DFT results

| compound | space group | functional | remark | result | measured |
|---|---|---|---|---|---|
| SrNbO3 (010) [Pnma]/vanadium nitride (100) [Fm-3m] interface | - | r²SCAN+rVV10 | - | ideal work of separation 2.76 J/m²; minimum distance across the interface d_min 2.10 Å; Φ(SrNbO3) − Φ(VN) -1.64 eV | - |
| nickel/InAlAs2 (001) metal-semiconductor junction | - | r²SCAN with HSE06 band edges | this method failed a lab check: a barrier's change between two contacts on one III–V crystal; this method failed a lab check: a barrier's change between two nitrides or other such compounds on Si or Ge | n-type barrier height 0.615 eV; p-type barrier height 0.745 eV | - |
| molybdenum disulfide (0001) [P6_3/mmc]/indium phosphide (111)B [F-43m] interface | - | r²SCAN+rVV10 | - | ideal work of separation 0.351 J/m²; minimum distance across the interface d_min 2.62 Å; interface dipole Δ -0.274 eV | - |
| F-43m InP(110) on P2/c MgWO4(110) | - | r²SCAN+rVV10 | - | ideal work of separation 0.492 J/m²; minimum distance across the interface d_min 2.14 Å; interface dipole Δ 0.199 eV | - |
| SiSe | Pnma | r²SCAN+rVV10 | - | magnetic moment per atom 0.00 μB per atom | - |
| nickel germanide (001) [Pnma]/silver indium telluride (001) [I-42d] interface | - | r²SCAN+rVV10 | - | minimum distance across the interface d_min 2.49 Å; interface dipole Δ -0.763 eV | - |
| strontium zirconate/lanthanum scandate heterostructure, strained to LaScO3 (001) | - | a dielectric-dependent hybrid+SOC | - | valence-band edge of SrZrO3 above that of LaScO3 -0.536 eV; computed Eg(SrZrO3) 5.90 eV; computed Eg(LaScO3) 6.17 eV | - |
| ThBC | P4_122 | r²SCAN+rVV10 | - | magnetic moment per atom 0.00 μB per atom | - |
| chromium monoboride (010) [Cmcm]/Ca4Sb2O (001) [I4/mmm] interface | - | r²SCAN+rVV10 | this method failed a lab check: work of separation | ideal work of separation 1.67 J/m² | - |
| gold (100) [Fm-3m]/platinum dioxide (110) [Pnnm] interface | - | r²SCAN+rVV10 | - | minimum distance across the interface d_min 2.12 Å; interface dipole Δ -2.13 eV | - |
| TiN(001) on HfO2(210) (polar orthorhombic hafnia structure) | - | r²SCAN+rVV10 | this method failed a lab check: a work of adhesion's change between two substrates | ideal work of separation 1.21 J/m²; Wad (capped at 2γ_metal) 1.21 J/m²; wetting angle θ 109 ° | - |
| aluminum nitride (11-20) [P6_3mc]/gallium oxide (01-12) [R-3c] heterostructure | - | r²SCAN+rVV10 with HSE06 band edges | - | valence-band edge of AlN above that of Ga2O3 0.784 eV; conduction-band edge of AlN above that of Ga2O3 1.79 eV | the interface of AlN with Ga2O3: valence band offset 0.09 eV (AlN's edge is the higher, AlN by plasma-enhanced ALD, XPS Kraut method); the interface of AlN with Ga2O3 (β): conduction band offset 1.39 eV (in size, AlN by CVD) |
| scandium oxide (100) [Ia-3]/silica (001) [I-42d] interface, fit 2 | - | r²SCAN+rVV10 | - | minimum distance across the interface d_min 1.61 Å | - |
| P-3m1 HfS2(0001) on C2/m AlNbO4(110), fit 2 | - | r²SCAN+rVV10 with HSE06 band edges | - | valence-band edge of HfS2 above that of AlNbO4 1.27 eV; conduction-band edge of HfS2 above that of AlNbO4 -2.00 eV | - |
| silicon nitride (10-10) [P6_3/m]/barium peroxide (001) [I4/mmm] interface | - | r²SCAN+rVV10 | - | ideal work of separation 2.07 J/m²; minimum distance across the interface d_min 1.67 Å; interface dipole Δ 1.66 eV | - |
| niobium nitride (100) [Fm-3m]/praseodymium oxytelluride (101) [I4/mmm] interface | - | r²SCAN+rVV10 | - | minimum distance across the interface d_min 2.16 Å; interface dipole Δ 1.26 eV | - |
| calcium monophosphide (10-10) [P-62m] covered by zirconium carbide (100) [Fm-3m] | - | r²SCAN+rVV10 with HSE06 band edges | this method failed a lab check: a barrier's change between two metals on one substrate | n-type barrier height 0.663 eV; p-type barrier height 0.364 eV | - |
| silver oxide (110) [Pn-3m]/copper aluminum diselenide (110) [I-42d] heterostructure | - | r²SCAN+rVV10 with HSE06 band edges | - | valence-band edge of Ag2O above that of CuAlSe2 0.110 eV; conduction-band edge of Ag2O above that of CuAlSe2 -1.17 eV | - |
| gallium arsenide (110) [F-43m]/lead titanate (110) [Pm-3m] interface | - | r²SCAN+rVV10 | - | minimum distance across the interface d_min 1.92 Å; interface dipole Δ 1.45 eV | - |
| Fm-3m ScAs(100) on P42/mbc PdSe(001) | - | r²SCAN+rVV10 with HSE06 band edges | this method failed a lab check: a barrier's change between two metals on one substrate | n-type barrier height 0.252 eV; p-type barrier height 0.656 eV | - |
| tin (100) [I4_1/amd]/nickel antimonide (10-11) [P6_3/mmc] interface | - | r²SCAN+rVV10 | - | ideal work of separation 1.89 J/m²; minimum distance across the interface d_min 2.50 Å; Φ(Sn) − Φ(NiSb) -0.492 eV | - |
| praseodymium(III) oxide (01-11) [P-3m1]/germanium (111) [Fd-3m] interface, fit 2 | - | r²SCAN+rVV10 | - | ideal work of separation 1.59 J/m²; minimum distance across the interface d_min 1.86 Å; interface dipole Δ -2.19 eV | - |
| R-3m YOF(0001) on Pnnm PtO2(100) | - | r²SCAN+rVV10 with HSE06 band edges | - | valence-band edge of YOF above that of PtO2 -1.28 eV; conduction-band edge of YOF above that of PtO2 3.27 eV | - |
| indium nitride (11-20) [P6_3mc]/cesium fluoride (100) [Fm-3m] heterostructure | - | r²SCAN+rVV10 with HSE06 band edges | - | valence-band edge of InN above that of CsF 4.00 eV; conduction-band edge of InN above that of CsF -2.66 eV | - |
| ruthenium dioxide (100) [P4_2/mnm]/zinc sulfide (110) [F-43m] interface | - | r²SCAN+rVV10 | - | minimum distance across the interface d_min 1.97 Å; interface dipole Δ 0.183 eV | - |
| zirconia (100) [P4_2/nmc]/silica (001) [P4_12_12] interface, fit 3 | - | r²SCAN+rVV10 | - | minimum distance across the interface d_min 1.66 Å; interface dipole Δ -3.20 eV | - |
| tantalum (110) [Im-3m]/alumina (01-12) [R-3c] interface, fit 4 | - | r²SCAN+rVV10 | - | minimum distance across the interface d_min 2.09 Å; interface dipole Δ 1.66 eV | - |
| lutetium tantalate (11-1) [P2/c]/Rb2PtS2 (011) [Immm] heterostructure | - | r²SCAN+rVV10 with HSE06 band edges | - | valence-band edge of LuTaO4 above that of Rb2PtS2 -3.61 eV; conduction-band edge of LuTaO4 above that of Rb2PtS2 -0.312 eV | - |
| scandium chloride (0001) [R-3] covered by PdCoO2 (0001) [R-3m], fit 2 | - | r²SCAN+rVV10 with HSE06 band edges | this method failed a lab check: a barrier's change between two metals on one substrate | n-type barrier height 1.07 eV; p-type barrier height 4.08 eV | - |
| indium(I) bromide (010) [Cmcm] covered by vanadium (100) [Im-3m], fit 2 | - | r²SCAN+rVV10 with HSE06 band edges | this method failed a lab check: a barrier's change between two metals on one substrate | n-type barrier height 0.610 eV; p-type barrier height 0.695 eV | - |
| I222 Ag2BaSnSe4(010) on R-3m Ba2NF(01-12), fit 2 | - | r²SCAN+rVV10 | - | ideal work of separation 0.570 J/m²; minimum distance across the interface d_min 3.28 Å; interface dipole Δ 2.73 eV | - |
| CuBe2GaS4 | I-42m | DD-r²SCANH with spin-orbit coupling | - | computed VBM–CBM gap 3.71 eV | - |